First-principles data

compound & space group & system & method & remark & result \\
\hline
Ca6AuSb2 & P-62m & (10-10) surface, 14.2 Å film & DFT (PBEsol) & - & work function Φ 2.76 eV \\
InAgMg2Te4 & I-42m & - & DD-PBE0 & - & calculated largest E_g near the Fermi energy 2.073 eV; calculated energy of the lowest unoccupied state relative to the highest occupied state 2.073 eV \\
Co3Mn2Ta & Cmmm & - & DFT (PBEsol) & - & unit-cell parameter a 4.121 Å; lattice parameter b 12.34 Å; lattice parameter c 5.768 Å; mass per unit volume 10.59 g/cm³; mean nearest-neighbour (NN) spacing 2.487 Å; minimum nearest-neighbour distance 2.480 Å \\
Zr2PtS6 & P-3m1 & neutral Zr-on-Pt antisite, 36-atom cell, from the pure elements & MACE-MPA-0+D3(BJ) (machine-learned potential) & - & formation enthalpy -2.51 eV \\
CdLaKF6 & P-6 & - & DFT (PBEsol) & - & effective mass of electrons 0.63 m_e \\
Au6PdMg & Fmmm & - & EAM (force field) & - & softest optical mode frequency at q = 0 (negative if unstable) 49.39 cm⁻¹ \\
ScMgS2 & R-3m & (11-20)-oriented surface, film 9.0 angstroms in thickness & DFT (LDA) & doubtful: it includes the strain energy of another functional's geometry & γ_surf 1.17 J/m^2 \\
Y3TiGa12 & P4/mmm & - & SCAN+rVV10 & - & electronic DOS in a window of about ±0.4 eV centered on the Fermi energy 0.397 states/eV per atom \\